- yttrium zirconium germanide (YZrGe) (No. 139): r²SCAN shear modulus 43.4 GPa, Young's modulus 110 GPa, Poisson ratio 0.27, density 6.09 g/cm³, hydrostatic bulk modulus 77.9 GPa, universal anisotropy index 0.68
- intermetallic Y6RhPd2 (No. 71): r²SCAN states at the Fermi level per eV per atom of its element (Y 4d) 0.80, states at the Fermi level per eV per atom of its element (Rh 4d) 0.27, states at the Fermi level per eV per atom of its element (Pd 4d) 0.16